Calculated properties

| formula | symmetry | case | method | result |
|---|---|---|---|---|
| monoclinic CuAlSn$_{2}$P$_{4}$ | Pc, No. 7 | - | r²SCAN+rVV10 | computed electronic band gap 0.78 eV |
| tetragonal CrAgIn$_{8}$ | P4/nmm, No. 129 | - | DFT (r2SCAN) | cell volume per atom 23.8 A^3/atom |
| WS4 | P4/mcc | - | r²SCAN+rVV10 | heat of formation -0.24 eV/atom |
| monoclinic Sc$_{2}$B$_{3}$N$_{5}$ | P2$_{1}$, No. 4 | spin-unpolarized | DFT (r2SCAN) | heat of formation -1.56 eV/atom |
| triclinic PON | P-1, No. 2 | spin-unpolarized | r²SCAN+rVV10 | cell volume per atom 12.4 A^3/atom |
| monoclinic Ir$_{2}$Sb$_{3}$O$_{6}$ | P2$_{1}$/c, No. 14 | spin-unpolarized | r²SCAN+rVV10 | cell volume per atom 13.3 A^3/atom |
| monoclinic Ir$_{2}$WO$_{7}$ | Pc, No. 7 | - | r²SCAN+rVV10 | volumetric mass density 10.24 g/cm3; signed distance to the hull of all other phases (positive above) 82 meV per atom; cohesive energy (E$_{coh}$) 5.80 eV/atom; DOS at the Fermi level 0.36 per eV per atom |
| orthorhombic Zn$_{2}$AlO$_{2}$(AsO$_{4}$) | Pma2, No. 28 | - | r²SCAN+rVV10 | net spin moment 0.00 μB/atom |